Calculated properties

SiO<sub>2</sub>(101) (α-cristobalite, single SiOH: 4.9 nm⁻²), O atom (in C3H10HfNO2; bonded to H and Hf; accepting an H bond from O; one of 2 alike) of the adsorbed product of the step O-Hf(NEtMe)2(OH)* + H2O → O-Hf(NEtMe)(OH)2* + HNEtMe (earlier: Hf(NEtMe)4 binds at O-H and loses NEtMe as HNEtMe, then H2O replaces the grafted group's NEtMe with OH, releasing HNEtMe), adsorbed at a surface density of 0.61 × 10¹⁴ per cm² by r²SCAN on r²SCAN+rVV10 geometries (remark: the product may have lower forms) => net Bader charge of the oxygen atom in the ground state -1.31 e, O Bader charge (core-hole state, incl. hole charge) -0.79 e, Bader electrons gained by the adsorbate upon core-hole creation (overestimates the charge transfer) 0.15, range of initial-state O 1s core-level shifts among like atoms (max − min) 0.05 eV
layered perovskite Sr<sub>3</sub>Ti<sub>2</sub>O<sub>7</sub> (Ruddlesden-Popper type) with Hf occupying 2 of the Ti sites in every 2 formula units, lowest arrangement found, stress-free, space group Cc, the ideal Ruddlesden-Popper cell's axes a ≤ b by PBEsol on r²SCAN+rVV10 geometries (remark: not checked against measurements) => a-axis Born effective charge averaged over the Sr atoms 2.41 e, average Born dynamical charge of Sr along b 2.41 e, mean strontium Born dynamical charge along c 2.73 e, a-axis Born effective charge averaged over the Ti atoms 6.56 e, average Born dynamical charge of Ti along b 6.56 e, mean titanium Born dynamical charge along c 5.36 e
clean Al(100) surface after uptake of 0.8 H atoms/nm², in-plane supercell area: 1.27 nm2 by RPBE//r²SCAN+rVV10 (remark: r2SCAN+rVV10 missed its lab check on level shifts) => electronic work function 4.23 eV, work function change upon surface modification -0.01 eV
adlayer of Me-amd on Si-terminated CoSi2(111), 1.49 nm² cell, Me-amd: N,N'-dimethylacetamidinate by rev-vdW-DF2 (remark: the surface itself rearranges; the thin slab's top layer has slid) => work function at an adsorbate density of 4.0 nm⁻² 1.71 eV, average QTAIM (Bader) charge per adsorbate at 4.0 nm⁻² -0.96 e
amorphous Si<sub>2</sub>N<sub>2</sub>O (1.7 NH<sub>2</sub>/nm², 3.4 OH/nm², 3.4 NH/nm²), reaction O-[C3H9Si]* + MoCl5 → O-MoCl4* + [C3H9Si]Cl at a full inhibitor layer of (dimethylamino)trimethylsilane (bound by SiMe3(NMe2) + H* → SiC3H9* + C2H7N; 2.5 per nm²), 1.18 nm² periodic slab model by rev-vdW-DF2//r²SCAN+rVV10 (remark: not checked against measurements; from a constrained structure, not a true saddle; its edge-sharing tetrahedra may be unusually reactive; one patch of a glass that a learned potential made; the slab has a lower form) => transition-state energy relative to the separated reactants 1.47 eV, E<sub>a</sub> from the adsorbed state 2.00 eV
bare Pt(111), reaction butanal → C4H7O* + H* (by C-H scission), 1.07 nm² cell by optB88-vdW//r²SCAN+rVV10 (remark: r2SCAN+rVV10 missed its lab check on barriers; its electronic state is in doubt) => E<sub>a</sub> from the adsorbed state 0.15 eV, transition-state energy relative to the separated reactants -0.54 eV
native oxide of molybdenum, modeled as amorphous MoO<sub>3</sub> with 4.1 OH per nm², reaction Si(nPr)(OMe)3 → Si(nPr)(OMe)2* + OMe* (Si(nPr)(OMe)3 = trimethoxy(propyl)silane), 1.46 nm² periodic slab model by optB88-vdW//r²SCAN+rVV10 (remark: not checked against measurements; one patch of a glass that a learned potential made) => adsorbed-product state energy with respect to the isolated reactants -1.52 eV
Cl on O's site in amorphous In-Ga-Zn oxide (In:Ga:Zn = 2:3:1), charge -1, as a chloride ion, with two electrons trapped near it, with Cl bonded to Zn at 2.33 Å, In at 2.54 Å, In at 2.70 Å, In at 2.91 Å by DFT (r2SCAN) (remark: a learned potential made the glass; the ion has left its site, so it's more like an interstitial near a neutral vacancy) => highest harmonic vibrational frequency of the defect atoms (host fixed) 263 cm⁻¹, net Bader charge of that chlorine atom -0.66 e